Simulation summary

When a vacancy–Al defect pair (v_Zn–Al_Zn) in zincblende zinc monoselenide (F-43m, No. 216) (q = -1, point group Cs) is calculated with RPBE at r²SCAN's lattice, the mean bond length d_Al–Se from the defect Al to its 4 nearest Se atoms (64-atom host supercell, 1×1×1 k-mesh) is 2.416 Å.